[r²SCAN with a full core hole] low-density amorphous structure of InGaZnO4 at 5.53 grams per cubic centimetre, O atom (neighbours Ga at 1.87 Å (which has 5 O), Ga at 1.90 Å (5 O), Zn at 1.93 Å (4 O)), melt-quench model no. 7, without defects, 1 eV smearing, energy calibration from the experimental ZnO peak position (remark: such values missed their lab check; a learned potential made the glass): O K-edge XANES onset energy at σ = 0.25 Mb = 532.44 eV, center of mass of the O K-edge XAS spectrum between 528 and 548 eV = 538.76 eV, oxygen K-edge absorption peak energy (1st of 2 peaks) = 534.9 eV, O K-edge XAS peak position (peak 2 of 2) = 538.8 eV
[r²SCAN with a full core hole] amorphous InGaZnO_x (In/Ga/Zn molar ratio 2/2/1), O atom (neighbours Ga at 1.85 Å (which has 4 O), Ga at 1.87 Å (4 O), In at 2.05 Å (5 O)), melt-quench model no. 8, without defects, 1 eV smearing, energy calibration from the experimental ZnO peak position (remark: such values missed their lab check; a learned potential made the glass): O K-edge XANES onset energy at σ = 0.25 Mb = 532.23 eV, center of mass of the O K-edge XAS spectrum between 528 and 548 eV = 539.18 eV, oxygen K-edge absorption peak energy (1st of 3 peaks) = 534.0 eV, O K-edge XAS peak position (peak 2 of 3) = 537.6 eV, E_peak (O K-edge absorption, peak 3 of 3) = 547.2 eV